Calculated properties

Pt1 S1 Se1, isolated sheet, +4.8% biaxial strain in its plane by PBEsol (remark: doubtful) => conduction band minimum below the vacuum level 4.8 eV
HfSeTe, sheet, +3% biaxial strain in its plane by r2SCAN (remark: doubtful) => conduction band minimum below the vacuum level 4.6 eV